{"formula": "K2HSI", "sg": "P21/m, No. 11", "xc": "r2SCAN meta-GGA", "mean atomic volume [A^3/atom]": 31.6}
{"formula": "AgBrCl", "sg": "P21/m, No. 11", "case": "uniaxial strain ∥ [010]: -1%", "xc": "r2SCAN+D3(BJ)", "mean atomic volume [A^3/atom]": 25.6}
{"formula": "Zr2TiS6", "sg": "C2/m, No. 12", "xc": "DFT-LDA", "mean atomic volume [A^3/atom]": 19.6}
{"formula": "TiNb2Al9", "sg": "P-3m1, No. 164", "xc": "DFT-LDA", "mean atomic volume [A^3/atom]": 15.1}
{"formula": "LaLuNi6Cu4", "sg": "P6/mmm, No. 191", "xc": "HISS+SOC", "mean atomic volume [A^3/atom]": 14.1}
{"formula": "Hf4ZrCu", "sg": "P4/mmm, No. 123", "xc": "DFT (PBEsol)", "mean atomic volume [A^3/atom]": 19.9}
{"formula": "Li7Zn", "sg": "Fm-3m, No. 225", "xc": "PET-OMAD-S (machine-learned potential)", "mean atomic volume [A^3/atom]": 17.6}
{"formula": "ScAlN2", "sg": "P-4m2, No. 115", "case": "6 GPa", "xc": "DFT (PBEsol)", "mean atomic volume [A^3/atom]": 11.9}